DFT results

| Crystal | Case | Functional | Remark | Result |
|---|---|---|---|---|
| a-SiO2 slab with 4.1 surface OH per nm² | reaction O-H* + Ru(EtCp)2 → O-Ru(EtCp)* + EtCpH (Ru(EtCp)2 = bis(ethylcyclopentadienyl)ruthenium) at a full inhibitor layer of acetic acid (bound by AcOH + OH* → C2H3O2* + H2O; 3.4 per nm²), slab cell with a surface area of 1.45 nm² | r2SCAN+rVV10 | one patch of a glass that a learned potential made; the slab has a lower form | QTAIM charge of the reacting O atom at the transition state -1.49 e; QTAIM charge of the reacting H atom at the transition state 0.44 e; QTAIM charge of the reacting Ru atom at the transition state 0.80 e; QTAIM charge of the reacting C atom at the transition state -0.18 e |
| a-HfO2 slab with 6.7 surface OH per nm² | reaction O-[C4H12NSi]* + HfCpCl3 → O-Hf(C5H5)Cl2* + [C4H12NSi]Cl (HfCpCl3 = trichloro(cyclopentadienyl)hafnium) at a full inhibitor layer of bis(dimethylamino)dimethylsilane (bound by SiMe2(NMe2)2 + H* → SiC4H12N* + C2H7N; 1.7 per nm²), less one molecule per cell,, slab cell with a surface area of 1.19 nm² | r2SCAN+rVV10 | one patch of a glass that a learned potential made | QTAIM charge of the reacting O atom at the transition state -1.32 e; QTAIM charge of the reacting Si atom at the transition state 2.93 e; QTAIM charge of the reacting Hf atom at the transition state 2.41 e; QTAIM charge of the reacting Cl atom at the transition state -0.75 e |
| amorphous Al2O3 with 7.2 OH per nm² | reaction O-H* + MoO2Cl2 → O-MoO2Cl* + HCl at a full inhibitor layer of phenol (bound by phenol + OH* → C6H5O* + H2O; 3.6 per nm²), 1.11 nm² cell | r2SCAN+rVV10 | an unconfirmed saddle; one patch of a glass that a learned potential made; the slab has a lower form | QTAIM charge of the reacting O atom at the transition state -1.48 e; QTAIM charge of the reacting H atom at the transition state 0.48 e; QTAIM charge of the reacting Mo atom at the transition state 2.57 e; QTAIM charge of the reacting Cl atom at the transition state -0.58 e |